Computed values

Compound, Symmetry, Case, Functional, Remark, Isotropic component of the ¹⁷⁷Hf hyperfine tensor [MHz], ¹⁷⁷Hf anisotropic hyperfine parameter b (A∥ = a + 2b) [MHz]
baddeleyite-type HfO2, -, "Y_Hf center, charge +1, spin 1, about C1 symmetry, nucleus: Hf with 7 O at 2.04 to 2.18 Å, 3.82 Å from the atom with the most spin", DFT-HSE06, "a lower, rearranged state exists; the isotropic part lacks core polarization", -12.4, 0.41
HfZrO4, Pc, "C on O's site next to interstitial H, polar orthorhombic phase, Hf and Zr in alternate (001) planes, charge 0, spin 1/2, on the O site with 2 Hf and 1 Zr at a mean 2.11 Å, about C1 symmetry, nucleus: Hf with 6 O at 2.05 to 2.23 Å, 1 C at 2.29 Å and 1 H at 2.48 Å, 2.29 Å from the atom with the most spin", DFT-HSE06, this charge is never the stable one; the isotropic part lacks core polarization, 105, 13.4
hafnon (HfSiO4), -, "V_Hf center, charge -3, spin 1/2, about Cs symmetry, nucleus: Hf with 8 O at 2.11 to 2.26 Å, 4.56 Å from the atom with the most spin", PBEsol on HSE06 geometries, this charge is never the stable one; the isotropic part lacks core polarization, -1.53, -0.06